Computed values

KVBr6 (space group F-43m) by LDA -> V/N 29.7 Å³ per atom
ordered ZnSe0.5Te0.5 (space group P3m1), P = 0.5 GPa by HSE06 -> V/N 25.8 Å³ per atom